compound & symmetry & case & measured & method & remark & result \\
\hline
Mg3HgZn4Se8 & P3m1 & - & - & DFT-HSE06 & - & density 4.827 g/cc; avg. NN distance r$_{NN}$ 2.506 Å; unit-cell parameter a 4.135 Å; unit cell dimension c 27.11 Å; average Se-site bond length (4 nearest neighbors) 2.536 Å \\
antifluorite K2ReCl6 & Fm-3m & -1.5% uniaxial strain along [001] & unstrained K2ReCl6 (Fm-3m): density 3.34 g/cm³ (298 K) & DFT-HSE06 & not the ground state & density 3.190 g/cc; avg. NN distance r$_{NN}$ 2.613 Å; shortest K–neighbor distance in the first coordination shell 3.520 Å; longest K–X distance (X = first-shell neighbor) 3.553 Å; avg. transverse strain ε$_{T}$ 0.549 % \\
tetragonal CoIr$_{5}$Si$_{3}$ & I$\bar{4}$m2 & - & - & DFT-PBEsol & - & density 14.35 g/cc; avg. NN distance r$_{NN}$ 2.388 Å; unit-cell parameter a 3.923 Å; unit cell dimension c 16.61 Å; average first-shell bond length around the Ir site 2.609 Å \\
Bi2GaS4I & C2/m & - & - & DFT-PBEsol & - & density 5.947 g/cc; avg. NN distance r$_{NN}$ 2.615 Å; unit-cell parameter a 12.04 Å; unit-cell edge length b 3.875 Å; unit cell dimension c 10.02 Å; conventional unit cell angle β 117.5 deg \\
trigonal CdMg$_{5}$SSe$_{5}$ & P3m1 & - & - & DFT-PBEsol & - & density 3.537 g/cc; avg. NN distance r$_{NN}$ 2.543 Å; unit-cell parameter a 4.200 Å; unit cell dimension c 20.31 Å; average Mg-site bond length (4 nearest neighbors) 2.560 Å \\
CdHg2Zn2S5 & C2221 & - & - & DFT-r2SCAN & - & density 5.766 g/cc; avg. NN distance r$_{NN}$ 2.425 Å; unit-cell parameter a 5.684 Å; unit-cell edge length b 28.66 Å; unit cell dimension c 5.690 Å; average Cd-site bond length (4 nearest neighbors) 2.542 Å \\
Au2Ag2Ga & P4/mbm & -3% uniaxial strain along [110] & - & DFT-r2SCAN & - & density 12.19 g/cc; avg. NN distance r$_{NN}$ 2.633 Å; shortest Au–neighbor distance in the first coordination shell 2.513 Å; avg. transverse strain ε$_{T}$ 1.309 % \\
rhombohedral Ta$_{7}$W & R$\bar{3}$m & - & - & DFT-r2SCAN & - & density 16.93 g/cc; avg. NN distance r$_{NN}$ 2.821 Å; unit-cell parameter a 4.642 Å; unit cell dimension c 22.86 Å; average W-site bond length (8 nearest neighbors) 2.824 Å \\
NiAs-type MgS & P6$_{3}$/mmc & - & MgS (cubic, Fm-3m): density 2.68 g/cm³ (298 K) & DFT-r2SCAN & - & density 2.662 g/cc; avg. NN distance r$_{NN}$ 2.601 Å; unit-cell parameter a 3.639 Å; unit cell dimension c 6.134 Å; shortest distance between magnesium and a neighbouring atom 2.601 Å \\
rhombohedral Nb$_{5}$W$_{2}$ & R$\bar{3}$m & - & - & DFT-r2SCAN & - & density 11.41 g/cc; avg. NN distance r$_{NN}$ 2.768 Å; unit-cell parameter a 4.613 Å; unit cell dimension c 19.71 Å; average first-shell bond length around the Nb site 2.957 Å \\
triclinic ZrPd$_{3}$Te$_{2}$Se$_{6}$ & P1 & - & - & DFT-r2SCAN & - & density 6.655 g/cc; avg. NN distance r$_{NN}$ 2.561 Å; unit-cell parameter a 6.754 Å; unit-cell edge length b 6.971 Å; unit cell dimension c 7.569 Å; average Zr-site bond length (6 nearest neighbors) 2.738 Å \\
tetragonal Sr$_{2}$TiPtO$_{6}$ & P4/mbm & - & - & DFT-r2SCAN & - & density 6.989 g/cc; avg. NN distance r$_{NN}$ 2.088 Å; unit-cell parameter a 5.546 Å; unit cell dimension c 7.943 Å \\
monoclinic Sc$_{8}$VCu$_{2}$ & C2/m & - & - & DFT-PBEsol & - & density 4.020 g/cc; avg. NN distance r$_{NN}$ 2.631 Å; unit-cell parameter a 15.78 Å; unit-cell edge length b 4.725 Å; unit cell dimension c 6.312 Å; conventional unit cell angle β 109.3 deg \\
tetragonal Zr$_{2}$WC$_{2}$ & P4/mbm & - & - & DFT-r2SCAN & - & density 9.980 g/cc; avg. NN distance r$_{NN}$ 2.313 Å; unit-cell parameter a 6.221 Å; unit cell dimension c 3.356 Å; average C-site bond length (9 nearest neighbors) 2.499 Å \\
monoclinic Ba$_{2}$Ir$_{2}$Al$_{7}$Ga & P2/m & - & - & DFT-r2SCAN & - & density 5.874 g/cc; avg. NN distance r$_{NN}$ 2.673 Å; unit-cell parameter a 7.816 Å; unit-cell edge length b 4.142 Å; unit cell dimension c 8.013 Å; conventional unit cell angle β 90.36 deg \\
orthorhombic Nb$_{3}$V$_{5}$Pt & Imm2 & - & - & DFT-r2SCAN & - & density 8.903 g/cc; avg. NN distance r$_{NN}$ 2.638 Å; unit-cell parameter a 3.182 Å; unit-cell edge length b 9.176 Å; unit cell dimension c 9.307 Å; average Pt-site bond length (14 nearest neighbors) 2.896 Å \\